First-principles data

PBEsol on HSE06 geometries run on zinc blende GaAs, Ga vacancy, charge -1, spin 1, about C3v symmetry, nucleus: As with 3 Ga at 2.43 Å, 3.63 Å from the atom with the most spin (remark: probably depends on the cell's size; rough, as it's sensitive to the k-mesh; the isotropic part lacks core polarization; in a test radical the isotropic part was over 25% off the all-electron value) finished: isotropic ⁷⁵As hyperfine coupling a = -3.88 MHz, axial ⁷⁵As hyperfine coupling b (A∥ = a + 2b) = -2.00 MHz